Simulation summary

r2SCAN+rVV10//rev-vdW-DF2 predicts that the Langmuir–Hinshelwood step BH₃* + F* → BH₂* + HF* on the (321) surface of Mo precovered with 10.8 F per nm² (1.11 nm² cell) (remark: the same calculation in rev-vdW-DF2 missed its lab check on clean surfaces' barriers) has a reverse barrier referenced to the products adsorbed separately of 0.46 eV.